At the DD-r2SCAN level, a defect pair of a La substitutional on Hf and a Zr substitutional on Hf in monoclinic HfO₂ (N↑ − N↓ equivalent to 1 μB at q = 0 and 0 μB at q = -1) (remark: such values missed their lab check) shows an effective phonon energy ħΩ in charge state 0, along the 0/-1 configuration coordinate of 26 meV, a lattice relaxation energy in charge state -1, starting from the relaxed structure of charge state 0 of 1.63 eV, a Huang–Rhys factor in charge state -1, starting from the geometry of charge state 0 of 51, an effective phonon energy ħΩ in charge state -1, along the 0/-1 configuration coordinate of 28 meV and an emission linewidth at 0 K for electron capture by the 0 charge state of 0.62 eV.
According to DFT-r2SCAN, a defect pair of a N substitutional on O and H in an interstitial position in wurtzite ZnO (P6₃mc, No. 186) (N↑ − N↓ equivalent to 1 μB at q = +3 and 0 μB at q = +2) (remark: one charge is never the lowest (negative U); the pair isn't bound at some charges; one charge would lose its carrier to a band; such values missed their lab check) has an effective phonon energy ħΩ in charge state +3, along the +3/+2 configuration coordinate of 26 meV, a lattice relaxation energy in charge state +2, starting from the relaxed structure of charge state +3 of 1.08 eV, a Huang–Rhys factor in charge state +2, starting from the geometry of charge state +3 of 33, an effective phonon energy ħΩ in charge state +2, along the +3/+2 configuration coordinate of 29 meV and an emission linewidth at 0 K for electron capture by the +3 charge state of 0.47 eV.
At the DFT-r2SCAN level, a defect pair of a Hf substitutional on Si and a Mg substitutional on Si in beta-Si₃N₄ (P6₃/m, No. 176) (N↑ − N↓ equivalent to 0 μB at q = 0 and 1 μB at q = -1) (remark: one vibration describes it poorly; such values missed their lab check) shows an effective phonon energy ħΩ in charge state 0, along the 0/-1 configuration coordinate of 75 meV, a Huang–Rhys factor in charge state -1, starting from the geometry of charge state 0 of 100, an effective phonon energy ħΩ in charge state -1, along the 0/-1 configuration coordinate of 32 meV and an emission linewidth at 0 K for electron capture by the 0 charge state of 0.73 eV.
At the DFT-r2SCAN level, a defect pair of a S substitutional on O and H in an interstitial position in quartz (SiO₂) (P3₂21, No. 154) (μ_tot(q = +2) = 1 μB, μ_tot(q = +1) = 0 μB, q = +1 in a metastable atomic configuration) (remark: the same atoms are lower as another defect; the pair isn't bound at some charges; one charge would lose its carrier to a band; such values missed their lab check) shows an effective phonon energy ħΩ in charge state +2, along the +2/+1 configuration coordinate of 27 meV, a lattice relaxation energy in charge state +1, starting from the relaxed structure of charge state +2 of 1.05 eV, a Huang–Rhys factor in charge state +1, starting from the geometry of charge state +2 of 27, an effective phonon energy ħΩ in charge state +1, along the +2/+1 configuration coordinate of 30 meV and an emission linewidth at 0 K for electron capture by the +2 charge state of 0.60 eV.
According to HISS, a missing Zn atom in cubic ZnTe (N↑ − N↓ equivalent to 0 μB at q = 0 and 1 μB at q = -1) (remark: the spin is unsure; one vibration describes it poorly; such values missed their lab check) has an effective phonon energy ħΩ in charge state 0, along the 0/-1 configuration coordinate of 17 meV, a Huang–Rhys factor in charge state -1, starting from the geometry of charge state 0 of 99, an effective phonon energy ħΩ in charge state -1, along the 0/-1 configuration coordinate of 16 meV and an emission linewidth at 0 K for electron capture by the 0 charge state of 0.24 eV.
At the DFT-r2SCAN level, Fe on Ge's site in rutile GeO2 (P42/mnm) (net spin 3 μB at charge +1 and 2 μB at charge 0) (remark: one charge would lose its carrier to a band; such values missed their lab check) shows an effective phonon energy ħΩ in charge state +1, along the +1/0 configuration coordinate of 50 meV, a lattice relaxation energy in charge state 0, starting from the relaxed structure of charge state +1 of 0.61 eV, a Huang–Rhys factor in charge state 0, starting from the geometry of charge state +1 of 8.9, an effective phonon energy ħΩ in charge state 0, along the +1/0 configuration coordinate of 53 meV and an emission linewidth at 0 K for electron capture by the +1 charge state of 0.50 eV.
According to DFT-HSE06, a defect pair of an Al substitutional on Ga and a Li substitutional on Ga in wurtzite GaN (N↑ − N↓ equivalent to 3 μB at q = +1 and 2 μB at q = 0) (remark: the same atoms are lower as another defect; the spin is unsure; such values missed their lab check) has an effective phonon energy ħΩ in charge state +1, along the +1/0 configuration coordinate of 33 meV, a lattice relaxation energy in charge state 0, starting from the relaxed structure of charge state +1 of 0.53 eV, a Huang–Rhys factor in charge state 0, starting from the geometry of charge state +1 of 12, an effective phonon energy ħΩ in charge state 0, along the +1/0 configuration coordinate of 39 meV and an emission linewidth at 0 K for electron capture by the +1 charge state of 0.30 eV.
At the HISS level, Ge on Si's site next to interstitial F in diamond cubic Si (Fd-3m) (net spin 1 μB at charge 0 and 0 μB at charge -1, in a metastable form at charge 0) (remark: one charge is never the lowest (negative U); the pair isn't bound at some charges; such values missed their lab check) shows an effective phonon energy ħΩ in charge state 0, along the 0/-1 configuration coordinate of 27 meV, a lattice relaxation energy in charge state -1, starting from the relaxed structure of charge state 0 of 0.36 eV, a Huang–Rhys factor in charge state -1, starting from the geometry of charge state 0 of 11, an effective phonon energy ħΩ in charge state -1, along the 0/-1 configuration coordinate of 32 meV and an emission linewidth at 0 K for electron capture by the 0 charge state of 0.24 eV.
At the DFT-HSE06 level, an O interstitial in HfZrO₄ (Pc, No. 7) (μ_tot(q = +2) = 0 μB, μ_tot(q = +1) = 1 μB, q = +1 in a metastable atomic configuration) (remark: one charge is never the lowest (negative U); such values missed their lab check) shows an effective phonon energy ħΩ in charge state +2, along the +2/+1 configuration coordinate of 70 meV, a lattice relaxation energy in charge state +1, starting from the relaxed structure of charge state +2 of 3.70 eV, a Huang–Rhys factor in charge state +1, starting from the geometry of charge state +2 of 99 and an effective phonon energy ħΩ in charge state +1, along the +2/+1 configuration coordinate of 36 meV.
According to DFT-r2SCAN, a missing Al atom in theta-Al₂O₃ (aluminum site having 4 oxygen neighbours, mean distance 1.77 Å, excess of spin-up over spin-down worth 2 μB at charge -1 and 1 μB at charge -2, charge -1 relaxed to a metastable form) (remark: such values missed their lab check) has an effective phonon energy ħΩ in charge state -1, along the -1/-2 configuration coordinate of 47 meV, a lattice relaxation energy in charge state -2, starting from the relaxed structure of charge state -1 of 0.90 eV, a Huang–Rhys factor in charge state -2, starting from the geometry of charge state -1 of 11, an effective phonon energy ħΩ in charge state -2, along the -1/-2 configuration coordinate of 67 meV and an emission linewidth at 0 K for electron capture by the -1 charge state of 0.61 eV.
According to DFT-r2SCAN, an Ir substitutional on Sn in rutile SnO₂ (P4₂/mnm, No. 136) (N↑ − N↓ equivalent to 1 μB at q = +2 and 2 μB at q = +1) (remark: one charge would lose its carrier to a band; such values missed their lab check) has an effective phonon energy ħΩ in charge state +2, along the +2/+1 configuration coordinate of 39 meV, a lattice relaxation energy in charge state +1, starting from the relaxed structure of charge state +2 of 0.62 eV, a Huang–Rhys factor in charge state +1, starting from the geometry of charge state +2 of 12, an effective phonon energy ħΩ in charge state +1, along the +2/+1 configuration coordinate of 42 meV and an emission linewidth at 0 K for electron capture by the +2 charge state of 0.45 eV.
At the DFT-r2SCAN level, a defect pair of a Fe substitutional on Ga and H in an interstitial position in β-Ga₂O₃ (C2/m, No. 12) (Ga site, CN = 6 (O), d_avg = 2.00 Å, M = 4 μB (q = +2), 5 μB (q = +1)) (remark: the pair isn't bound at some charges; such values missed their lab check) shows an effective phonon energy ħΩ in charge state +2, along the +2/+1 configuration coordinate of 40 meV, a lattice relaxation energy in charge state +1, starting from the relaxed structure of charge state +2 of 1.10 eV, a Huang–Rhys factor in charge state +1, starting from the geometry of charge state +2 of 23, an effective phonon energy ħΩ in charge state +1, along the +2/+1 configuration coordinate of 41 meV and an emission linewidth at 0 K for electron capture by the +2 charge state of 0.59 eV.
According to DFT-r2SCAN, a defect pair of a Li substitutional on Zn and F in an interstitial position in InGaZnO₄ (P2/m, No. 10) (cation-ordered structure, total magnetic moment 2 μB for q = 0 and 1 μB for q = -1) (remark: the same atoms are lower as another defect; such values missed their lab check) has an effective phonon energy ħΩ in charge state 0, along the 0/-1 configuration coordinate of 21 meV, a lattice relaxation energy in charge state -1, starting from the relaxed structure of charge state 0 of 0.69 eV, a Huang–Rhys factor in charge state -1, starting from the geometry of charge state 0 of 20, an effective phonon energy ħΩ in charge state -1, along the 0/-1 configuration coordinate of 26 meV and an emission linewidth at 0 K for electron capture by the 0 charge state of 0.33 eV.
At the DFT-r2SCAN level, Na on In's site in bixbyite In2O3 (Ia-3) (on the In site with 6 O neighbours at a mean 2.18 Å, net spin 1 μB at charge -1 and 0 μB at charge -2) (remark: one charge is never the lowest (negative U); such values missed their lab check) shows an effective phonon energy ħΩ in charge state -1, along the -1/-2 configuration coordinate of 24 meV, a lattice relaxation energy in charge state -2, starting from the relaxed structure of charge state -1 of 0.33 eV, a Huang–Rhys factor in charge state -2, starting from the geometry of charge state -1 of 6.6, an effective phonon energy ħΩ in charge state -2, along the -1/-2 configuration coordinate of 31 meV and an emission linewidth at 0 K for electron capture by the -1 charge state of 0.33 eV.
According to DD-r2SCAN, an Al substitutional on Si in β-SiC (N↑ − N↓ equivalent to 1 μB at q = 0 and 0 μB at q = -1) (remark: such values missed their lab check) has an effective phonon energy ħΩ in charge state 0, along the 0/-1 configuration coordinate of 50 meV, a lattice relaxation energy in charge state -1, starting from the relaxed structure of charge state 0 of 0.33 eV, a Huang–Rhys factor in charge state -1, starting from the geometry of charge state 0 of 4.2, an effective phonon energy ħΩ in charge state -1, along the 0/-1 configuration coordinate of 72 meV and an emission linewidth at 0 K for electron capture by the 0 charge state of 0.43 eV.